First-principles data

C1 Ti1 W1 in No. 33
functional: r2SCAN
average DOS within approximately ±0.4 eV of the Fermi level: 0.401 states/eV per atom